Simulation summary

When neutral $\mathrm{V_{Sn}}$ in Ru-Sn compound RuSn in Pm-3m, cubic (32-atom cell) is calculated with revTPSS, the total magnetic moment per cell is 0.001 μ_B and the highest spin moment of any atom is 0.000 μ_B. When the (001) surface plane of V-Al compound V$_{4}$Al$_{5}$ in I4/mmm, tetragonal (5.3 Å film) is calculated with PBEsol, the electronic DOS in a window of about ±0.2 eV centered on the Fermi energy is 0.956 states/eV per atom. We ran PBEsol on the Pd-Sn-Bi compound Pd$_{12}$Sn$_{3}$Bi in P4/mmm, tetragonal and found that its electronic DOS in a window of about ±0.4 eV centered on the Fermi energy is 0.302 states/eV per atom. We ran r2SCAN on the (10-10) surface plane of Zr-Nb-Mn compound ZrNbMn$_{4}$ in P-3m1, trigonal (8.3 Å film) and found that its mean NN distance is 2.571 Å, its slab thickness between the outermost nuclei is 7.411 Å and its min. internuclear distance is 2.303 Å. We ran PBEsol on $\mathrm{Zn_{Ga}}$ (site 1 of 3) in In$_{4}$Ga$_{3}$AlSb$_{8}$ (indium gallium aluminum antimonide) in Pm, monoclinic (1 in 6) and found that its ΔE$_{sub}$ is 0.30 eV. When neutral $\mathrm{Zn_{Sn}}$ (site 2 of 4) in a sheet of MgSn$_{4}$ZnO$_{6}$ (magnesium tin zinc oxide) (36-atom cell) is calculated with PBEsol (remark: doubtful), the ionization potential is 5.08 eV. When Fe substituting for Ni (next to 8 Ni and 5 Si) in IrNi3Si2 in Pmc21 (1 in 12) is calculated with PBEsol+DMFT, the largest long-lived d-shell local moment in the paramagnetic state is 1.601 μ_B and the largest instantaneous d-shell magnetic moment is 2.150 μ_B. When the (11-20) surface plane of Zr$_{2}$GaN (zirconium gallium nitride) in R3m, rhombohedral (8.1 Å film) is calculated with HISS, the electronic DOS in a window of about ±0.2 eV centered on the Fermi energy is 0.428 states/eV per atom. We ran PBEsol on Sc substituting for Eu (8-fold site) in Eu5Bi3 in P63/mcm (1 in 20) and found that its lattice parameter along the a axis is 9.370 Å, its lattice parameter c is 6.827 Å, its average nearest-neighbor distance at the 8-coordinate dopant site is 3.283 Å and its relative change in mean atomic volume is -1.912 %. We ran r2SCAN on neutral $\mathrm{V_{W}}$ in hübnerite (manganese(II) tungstate) (24-atom cell) and found that its calculated largest energy gap near the Fermi level is 0.351 eV and its calculated E$_{gap}$ (HOMO-LUMO) is 0.351 eV. When the Zr-Cr-Ti-Mn compound Zr$_{2}$CrTiMn$_{2}$ in Cmcm, orthorhombic is calculated with HSE06, the formation energy per atom is 0.77 eV atom⁻¹. When BiO2 in P-1 is calculated with DD-PBE0, the calculated largest energy gap near the Fermi level is 2.396 eV and the calculated E$_{gap}$ (HOMO-LUMO) is 2.396 eV. In experiments on BiO2 (monoclinic, C2/c), the optical gap is 2.0 eV (powder, UV-Vis diffuse reflectance).